First-principles data

reduced-density amorphous InGaZnO4 (ρ = 4.75 g cm⁻³), O atom (neighbours Zn at 1.87 Å (which has 3 O), Zn at 1.95 Å (4 O), Ga at 2.04 Å (3 O); 2.96 Å from the defect) at an O vacancy (charge 0; the missing O was bonded to 1 In and 2 Ga; nearest metals Ga at 1.5 Å, In at 1.9 Å, Ga at 2.7 Å, Zn at 3.2 Å and Zn at 3.3 Å) / r²SCAN with half a core hole (remark: such values missed their lab check; a learned potential made the glass) / shift of the onset of the O K-edge absorption (relative to the same atom without the defect) -0.73 eV / shift of the centroid of the O K-edge absorption (relative to the same atom without the defect) -0.09 eV